Task: estimate the r²SCAN+rVV10 result for the Sr-terminated orthorhombic perovskite-type SrHfO<sub>3</sub> (010)–CoAl (110) interface.
Answer: film–substrate separation 2.68 Å